## heavily doped Si (Fd-3m) with Ti substituting for 0.781% of the host atoms (3.9×10²⁰ cm⁻³), non-SOC calculation, ordered array of neutral impurities, host at its undoped r2SCAN lattice constants
HSE06 on r2SCAN geometries results
remark: not checked against measurements
ΔE<sub>V</sub> on doping (host-core aligned): -0.047 eV
Bloch character retained by the valence band edge: 96 %
Ti character of the VBM: 4.8 %
conduction-band shift ΔE<sub>c</sub> relative to the undoped crystal, aligned at the host cores: -0.032 eV
retained spectral weight at the conduction band minimum (CBM): 86 %
Ti contribution to the conduction band minimum: 19 %

## 2H-MoTe<sub>2</sub> (space group P63/mmc) with Se replacing 2.08% of the Te atoms (5.4×10²⁰ cm⁻³), non-SOC calculation, bulk layered phase, ordered array of charge-neutral dopants, undoped lattice constants from r2SCAN+rVV10
LAK on r2SCAN+rVV10 geometries results
remark: not checked against measurements
ΔE<sub>V</sub> on doping (host-core aligned): 0.007 eV
Bloch character retained by the valence band edge: 100 %
Se character of the VBM: 0.6 %
conduction-band shift ΔE<sub>c</sub> relative to the undoped crystal, aligned at the host cores: 0.007 eV
retained spectral weight at the conduction band minimum (CBM): 99 %
Se contribution to the conduction band minimum: 0.4 %

## GaP (space group F-43m) doped with Ge to 1.5×10²¹ cm⁻³ (6.25% substitution of P), non-SOC calculation, ordered array of neutral impurities, host at its undoped r2SCAN lattice constants
TASK on r2SCAN geometries results
remark: not checked against measurements
ΔE<sub>V</sub> on doping (host-core aligned): 0.344 eV
Bloch character retained by the valence band edge: 85 %
Ge character of the VBM: 13 %
conduction-band shift ΔE<sub>c</sub> relative to the undoped crystal, aligned at the host cores: 0.091 eV
retained spectral weight at the conduction band minimum (CBM): 98 %
Ge contribution to the conduction band minimum: 1.4 %

## InGaZnO<sub>4</sub>:Pb (R3m, 11.1% substitution on the Zn site, [Pb] = 1.4×10²¹ cm⁻³), crystalline, Ga and Zn in distinct layers, ordered neutral dopants, lattice constants fixed at pristine r2SCAN values, SOC neglected
TASK on r2SCAN geometries results
remark: not checked against measurements
ΔE<sub>V</sub> on doping (host-core aligned): -0.081 eV
Bloch character retained by the valence band edge: 88 %
Pb character of the VBM: 0.3 %